When the CoScSn(110) surface [Fmmm] (d_slab = 6.8 Å) is calculated with GGA-PBEsol, the avg. NN distance r_NN is 2.538 Å, the film thickness (nucleus to nucleus) is 6.521 Å and the shortest interatomic distance d_min is 2.378 Å.
When the (11-20) surface of InGaAs2 [P3m1] (4.1 Å film) is calculated with GGA-PBEsol, the avg. NN distance r_NN is 2.449 Å, the film thickness (nucleus to nucleus) is 2.784 Å and the shortest interatomic distance d_min is 2.401 Å.
We ran GGA-PBE on the N₃Nb₅V(010) surface [Cm] (d_slab = 13.7 Å) and found that its avg. NN distance r_NN is 2.077 Å, its film thickness (nucleus to nucleus) is 12.07 Å and its shortest interatomic distance d_min is 1.988 Å.
We ran GGA-PBEsol on a (001) surface slab of Si₂Ti (~7 Å thick, outermost Si replaced by V) and found that its avg. NN distance r_NN is 2.509 Å, its height difference Δz between the highest and lowest atoms is 5.694 Å and its nearest-neighbour distance from a substitution site to the rest of the slab is 2.502 Å.
When the MoN(101) surface [I4/mmm] (d_slab = 8.3 Å) is calculated with GGA-PBE, the avg. NN distance r_NN is 1.961 Å, the film thickness (nucleus to nucleus) is 7.287 Å and the shortest interatomic distance d_min is 1.816 Å.
We ran GGA-PBEsol on the AlBiInP(112̄0) surface [R3m] (d_slab = 6.5 Å) and found that its avg. NN distance r_NN is 2.493 Å, its film thickness (nucleus to nucleus) is 5.106 Å and its shortest interatomic distance d_min is 2.320 Å.
When a sheet of TaMoSe4 [C2/m] (2 layers) is calculated with PBE+D3(BJ), the avg. NN distance r_NN is 2.553 Å, the height difference Δz between the highest and lowest atoms is 9.674 Å and the mean interlayer distance is 6.299 Å.
We ran GGA-PBEsol on the Ge₂Mo(100) surface [Pnma] (d_slab = 6.3 Å) and found that its avg. NN distance r_NN is 2.566 Å, its film thickness (nucleus to nucleus) is 5.343 Å and its shortest interatomic distance d_min is 2.549 Å.
When the Ni₂Si(110) surface [Fm3̄m] (d_slab = 16.9 Å) is calculated with GGA-PBE, the avg. NN distance r_NN is 2.283 Å, the film thickness (nucleus to nucleus) is 15.09 Å and the shortest interatomic distance d_min is 2.254 Å.
We ran GGA-PBE on the CoFe₂Pt(010) surface [Immm] (d_slab = 4.3 Å) and found that its avg. NN distance r_NN is 2.469 Å, its film thickness (nucleus to nucleus) is 2.521 Å and its shortest interatomic distance d_min is 2.456 Å.
When the (10-10) surface of layered hexagonal AlN [P63/mmc] (8.6 Å film) is calculated with GGA-PBE, the avg. NN distance r_NN is 1.891 Å, the film thickness (nucleus to nucleus) is 6.747 Å and the shortest interatomic distance d_min is 1.870 Å.
We ran GGA-PBEsol on the (10-10) surface of GeTe [P63/mmc] (11.0 Å film) and found that its avg. NN distance r_NN is 2.866 Å, its film thickness (nucleus to nucleus) is 9.357 Å and its shortest interatomic distance d_min is 2.817 Å.
We ran GGA-PBEsol on the (010) surface of TiTaAl6 [C2/m] (7.6 Å film) and found that its avg. NN distance r_NN is 2.685 Å, its film thickness (nucleus to nucleus) is 5.830 Å and its shortest interatomic distance d_min is 2.656 Å.
When the N₂OSi₂(010) surface [Cmc2₁] (d_slab = 8.2 Å) is calculated with LDA, the avg. NN distance r_NN is 1.641 Å, the film thickness (nucleus to nucleus) is 6.917 Å and the shortest interatomic distance d_min is 1.603 Å.
When the CHfNTa(112̄0) surface [R3m] (d_slab = 6.3 Å) is calculated with GGA-PBEsol, the avg. NN distance r_NN is 2.105 Å, the film thickness (nucleus to nucleus) is 4.777 Å and the shortest interatomic distance d_min is 2.045 Å.
We ran PBE+D3(BJ) on a 2D sheet of PtS₃SeSn [Pm] (number of layers: 1) and found that its avg. NN distance r_NN is 2.445 Å, its height difference Δz between the highest and lowest atoms is 2.838 Å, its a-axis lattice constant is 3.646 Å and its lattice constant b is 6.299 Å.
We ran GGA-PBEsol on a sheet of Nb2W2S4TeSe3 and found that its avg. NN distance r_NN is 2.467 Å, its height difference Δz between the highest and lowest atoms is 3.514 Å, its a-axis lattice constant is 6.624 Å, its lattice constant b is 11.50 Å, its average distance between Se and its 3 nearest neighbours is 2.561 Å and its average distance between Te and its 3 nearest neighbours is 2.751 Å.
When a (100) film of WGeSi (about 8 Å thick, with Pd for the outermost Ge) is calculated with GGA-PBEsol, the avg. NN distance r_NN is 2.581 Å, the height difference Δz between the highest and lowest atoms is 6.698 Å and the nearest-neighbour distance from a substitution site to the rest of the slab is 2.629 Å.
We ran PBE+D3(BJ) on a 2D sheet of 3R-NbS₂ (number of layers: 1) and found that its avg. NN distance r_NN is 2.472 Å, its height difference Δz between the highest and lowest atoms is 3.134 Å and its a-axis lattice constant is 3.311 Å.
We ran rev-vdW-DF2 on a sheet of gray As [R-3m] (2 layers) and found that its avg. NN distance r_NN is 2.527 Å, its height difference Δz between the highest and lowest atoms is 5.124 Å and its mean interlayer distance is 3.761 Å.
We ran GGA-PBE on the NiSi₂(111) surface [Fm3̄m] (d_slab = 12.6 Å) and found that its avg. NN distance r_NN is 2.336 Å, its film thickness (nucleus to nucleus) is 10.77 Å and its shortest interatomic distance d_min is 2.318 Å.
When the Al₂AsIn₂N₃(010) surface [Cm] (d_slab = 8.8 Å) is calculated with GGA-PBEsol, the avg. NN distance r_NN is 2.001 Å, the film thickness (nucleus to nucleus) is 8.504 Å and the shortest interatomic distance d_min is 1.783 Å.
We ran r²SCAN on the (010) surface of Al2Se3 [Cc] (10.0 Å film) and found that its avg. NN distance r_NN is 2.363 Å, its film thickness (nucleus to nucleus) is 8.554 Å and its shortest interatomic distance d_min is 2.314 Å.
When the CoSiV(010) surface [Pnma] (d_slab = 8.8 Å) is calculated with GGA-PBEsol, the avg. NN distance r_NN is 2.275 Å, the film thickness (nucleus to nucleus) is 7.477 Å and the shortest interatomic distance d_min is 2.176 Å.